Computed values

Si(100)-(2×1) with one Cl on each dimer atom and adsorbed F₂, non-dissociative adsorption, θ = 0.85 nm⁻² by r²SCAN+rVV10 (remark: not checked against measurements; at best metastable, as a reacted form is lower in r2SCAN+rVV10) -> ΔE_ads (negative means binding) -0.13 eV
Zr(OEt)4 adsorbed on α-cristobalite SiO2(101) with 4.9 single silanols per nm², non-dissociative adsorption, θ = 0.61 nm⁻² by HSE06-D3//r²SCAN+rVV10 (remark: the same calculation in r2SCAN+rVV10 missed its lab check; counts from the monomer, though the vapour can be largely dimers) -> ΔE_ads (negative means binding) -1.51 eV
SiH₄ on fluorinated α-Al₂O₃(11̄02) (8.2 terminal and 8.2 bridging F per nm²), non-dissociative adsorption, θ = 0.82 nm⁻² by ωB97M-V//r²SCAN+rVV10 (remark: not checked against measurements; the surface is metastable, as it has a lower form) -> ΔE_ads (negative means binding) -0.24 eV
SiH3(NMe2) adsorbed on chlorinated monoclinic HfO2(-111), with 2.3 terminal Cl and 6.9 bridging Cl per nm², non-dissociative adsorption, θ = 0.76 nm⁻² by rev-vdW-DF2//r²SCAN+rVV10 (remark: not checked against measurements) -> ΔE_ads (negative means binding) -0.40 eV
SiHCl₃ on amorphous Si₃N₄ bearing NH₂ and NH at 4.3 and 4.3 per nm², respectively, non-dissociative adsorption, θ = 0.86 nm⁻² by RPBE-D3//r²SCAN+rVV10 (remark: not checked against measurements; one small patch, and a learned potential made the glass; the surface is metastable, as it has a lower form) -> ΔE_ads (negative means binding) -0.73 eV
RuCp2 adsorbed on Ru(0001) precovered with 1.9 (Cp) per nm², slab area 1.59 × 10⁻¹⁴ cm² per cell by optB88-vdW//rev-vdW-DF2 (remark: the same calculation in rev-vdW-DF2 missed its lab check on clean surfaces) -> binding energy to the surface (negative if bound) -0.81 eV
Br* on Mo(110) with 5.3 pre-adsorbed Br* per nm², slab area 1.12 × 10⁻¹⁴ cm² per cell by RPBE//rev-vdW-DF2 (remark: the same calculation in rev-vdW-DF2 missed its lab check on clean surfaces; the layer rearranges into a higher form than its reference, and a lower one may exist) -> binding energy to the surface (negative if bound) -2.69 eV, ΔΔE_ads vs. clean surface (positive = weaker binding) 0.76 eV
MeOH adsorbed on fluorinated anatase TiO2(101), with 5.2 terminal F and 5.2 bridging F per nm², non-dissociative adsorption, θ = 0.86 nm⁻² by rev-vdW-DF2//r²SCAN+rVV10 (remark: not checked against measurements) -> ΔE_ads (negative means binding) -0.46 eV
atomic Cl adsorbed on Rh(211) precovered with 7.5 O per nm², 1.07 nm² cell by r²SCAN+rVV10//rev-vdW-DF2 (remark: the same calculation in rev-vdW-DF2 missed its lab check on clean surfaces; the slab's lower magnetic state isn't used) -> binding energy to the surface (negative if bound) -3.29 eV, ΔΔE_ads vs. clean surface (positive = weaker binding) 0.75 eV
SiCl₄ adsorbed on a bare GaSb(110) slab, non-dissociative adsorption, θ = 0.63 nm⁻² by r²SCAN+rVV10 (remark: this method missed its lab check) -> ΔE_ads (negative means binding) -0.43 eV